Calculated properties

[r2SCAN+rVV10] tetragonal SrTiO3(001) with SrO termination, initially bare, after uptake of 2.5 HF/nm², removal of one surface atom as H2O(g), 1.21 nm² cell (remark: not checked against measurements; an upper bound): energy required for removal at the least strongly held site found, any ligands being taken from the surface = 1.85 eV
[r2SCAN meta-GGA] SiC (10-14) (P6_3mc), 4H polytype, 16.5 Å slab, relaxed in the 1×1 cell, cut between atomic planes 0.16 Å apart, with Si outermost on one side and C on the other, on the side cut with C outermost, for the C atom 0.18 Å below the outermost atom (remark: may depend on the slab's thickness): z − z_bulk (z along the outward surface normal) = -0.01 Å, lateral displacement relative to the bulk-terminated position = 0.11 Å, QTAIM atomic charge = -2.63 e, nearest C–Si separation = 1.767 Å, atomic magnetic moment = 0.00 Bohr magnetons
[ωB97M-V/SMD//B3LYP-D4] third transition state in the aqueous cleavage of the Si-Si bond of SiH(OSiH3)(SiH3)-SiH3 (a cluster model of silicon's native oxide) by water (helped by H3PO4), 3 further explicit waters, etchant at 1 mol/L, associative path; at this point: 2 H transfers: IAO net charge q(Si) of the central atom = 1.19 e, IAO partial charge of the leaving silicon atom = -0.10 e
[DD-PBE0 on HSE06 geometries] Si2N2O (Cmc21), B on Si's site next to B on Si's site, charge -1, spin 1/2, about C1 symmetry, nucleus: N with 1 B at 1.59 Å and 2 Si at 1.71 to 1.73 Å, 2.64 Å from the atom with the most spin: isotropic hyperfine parameter A_iso of ¹⁴N = 6.28 MHz, dipolar hyperfine coupling T of ¹⁴N (A∥ = A_iso + 2T) = 1.62 MHz, ¹⁴N NQCC = -2.60 MHz, Voronoi spin population of the atom = 0.029 electrons
[RPBE] a single W adatom on Al(111) with W in a quarter of its top layer (remark: not checked against measurements; the adatom is partly embedded, or the surface buckles under it; the added element's arrangement is assumed): surface migration energy by the hopping mechanism, easiest direction = 2.152 eV, exchange diffusion barrier with a surface atom = 0.516 eV
[RPBE//r2SCAN+rVV10] β-ZrF4 (-111) surface, ligand transfer F* + TiCl4 → Cl* + TiFCl3, which hands Cl to a top Zr atom (originally bonded to 6 F), 1.80 nm² cell (remark: not checked against measurements): reactant adsorption energy before reaction (negative means binding) = 0.51 eV, reaction energy from the separated reactants to the separated products = 0.10 eV, energy of the adsorbed product state with respect to the separated reactants = 1.06 eV, desorption energy of the product molecule = -0.96 eV
[G0W0@ωB97X-D3(BJ)//ωB97X-D3(BJ)] gaseous Ni(allyl)2, name: bis(allyl)nickel (remark: not checked against measurements): electron binding energy of occupied level 13, numbered downward from the highest with degenerate levels taken together = 16.3 eV, electron binding energy of occupied level 14, numbered downward from the highest with degenerate levels taken together = 18.5 eV, electron binding energy of occupied level 15, numbered downward from the highest with degenerate levels taken together = 21.5 eV, electron binding energy of occupied level 16, numbered downward from the highest with degenerate levels taken together = 25.2 eV
[r2SCAN meta-GGA] InAlP2 (P-4m2) with Se on 6.25% of the P sites (1.4×10²¹ cm⁻³), ordered alloy, periodic array of neutral dopants, at the undoped r2SCAN lattice, no spin-orbit coupling (remark: the same calculation in HSE06 missed its lab check; the sampled k-points may miss some valleys): Fermi level relative to the valence band maximum = 2.312 eV, electron conductivity effective mass = 0.439 m_0, unscreened plasma energy ħω_p = 2.07 eV
[harmonic transition-state theory on r2SCAN+rVV10//rev-vdW-DF2] Ti(cyclo[CCHCHCHCH])Cl3* → TiCl3* + cyclo[CCHCHCHCH]* on the Si/Ti-terminated Ti5Si3(0001) surface (remark: the same calculation in rev-vdW-DF2 missed its lab check on barriers; run without spin, with rev-vdW-DF2's change with spin added; the program warned about an electronic state): lg(k_rev/s⁻¹) at 300 °C, site-normalised, unit coverages = 3.9
[HISS] β-Ga2O3, vacancy–zirconium defect pair (V_O–Zr_Ga), on the Ga site with 6 O neighbours at a mean 2.00 Å and the O site with 3 Ga neighbours at a mean 1.87 Å, net spin 0 μB at charge +1 and 1 μB at charge 0 (remark: the pair isn't bound at some charges; from an extrapolated curve; such values missed their lab check): lattice relaxation energy in charge state 0, starting from the relaxed structure of charge state +1 = 1.46 eV, Huang-Rhys parameter for charge state 0, from the relaxed geometry of charge state +1 = 48
[a mean-field microkinetic model on rev-vdW-DF2 (worse than guessing on published processes)] thermal ALD of Ir on Ir(211) from Ir(hfac)(CO)2, then O2, then H2, doses: 10 Pa for 2 s then 100 Pa for 10 s then 100 Pa for 10 s, with 5 s purges, hfac: hexafluoroacetylacetonate (remark: this model missed its lab check; every site acts as a step edge in the model; the precursor already loosens a ligand as it lands; the model has no sink for the precursor's carbon, so any that stays limits growth; no sign that the precursor is stable; the precursor may go on decomposing, so the real window may end far lower; the film may be impure; near this end, the outcome rests on a by-product's vapour pressure, which is very unsure; near this end, etching may be this functional's error): T_max of the ALD window (temperature scan from 50 to 400 °C) = 375 °C
[LAK on r2SCAN geometries] amorphous InZnO_x (In/Zn = 5/1), O atom (of a hydroxyl; neighbours Zn at 2.25 Å (which has 4 O), In at 2.25 Å (4 O), In at 2.40 Å (6 O); H at 0.973 Å; 0.97 Å from the defect) at interstitial H (charge -1; as a hydroxyl; nearest metals Zn at 2.5 Å, Zn at 2.7 Å, In at 2.8 Å, In at 2.8 Å and In at 2.9 Å) (remark: such values missed their lab check; a learned potential made the glass; it may ionize in a larger cell; metals trap two of the electrons, and in HSE06 such forms are almost never as stable as charge +1): electric quadrupole coupling constant C_Q of the O-17 nucleus = -6.77 MHz, asymmetry parameter η of the electric field gradient tensor = 0.10
[DD-PBE0] interstitial H in amorphous In-Ga-Mg oxide (In:Ga:Mg = 1:1:1), 154-atom sample no. 6, Fermi level at the conduction band minimum, against ½H2 (remark: a learned potential made the glass; not checked against measurements): formation energy E^f[X^q] of the lowest-energy site, q = +1 = -0.17 eV, ΔEf(q = -1) at the lowest-energy site, with q = -1 limited to the hydride = -0.26 eV
[r2SCAN+rVV10] α-cristobalite SiO2(101) with 4.9 OCH3 per nm², etch step (*O)3Si(OCH3) + HF(g) → (*O)3SiF + CH3OH(g) (HF replacing OCH3), 1.63 nm² cell: HOMO level of the slab before the etch step (E_vac = 0) = -6.72 eV, position of the slab's lowest empty level prior to reaction, with the vacuum level set to zero = -0.48 eV, change in outward dipole moment per cell from the initial surface to the transition state = 0.12 e Å
[PBEsol on r2SCAN geometries] Nb4N3 (I4/mmm), solute Ni atoms, rich limits set by the pure elements or spontaneous vacancies, ignoring other compounds (remark: the same calculation in r2SCAN missed its lab check; this route is in doubt): equilibrium Ea for Nb-vacancy-assisted diffusion from the ground-state site, Nb-rich = 5.95 eV, equilibrium activation energy for diffusion by the Nb vacancy mechanism, relative to its most stable site (N-rich limit) = 3.20 eV
[a mean-field microkinetic model on optB88-vdW//rev-vdW-DF2 (worse than guessing on published processes)] thermal ALD of TiSi2 on Si-terminated C49-TiSi2(021) (axes a < c < b) from TiF4, then SiH2I2, doses: 10 Pa for 2 s then 100 Pa for 10 s, with 5 s purges (remark: this model missed its lab check; some by-products' volatility is assumed; no growth of TiSi2; that may be false, as this functional puts deposition too far uphill): net growth per cycle (GPC) of Si at 100 °C = 0.00 atoms/nm², net growth per cycle (GPC) of Ti at 100 °C = 0.00 atoms/nm²